First-principles data

Calculations on As2S2Te (R3m, No. 160) with r2SCAN+rVV10 yield a volume per atom of 22.7 Å3/atom.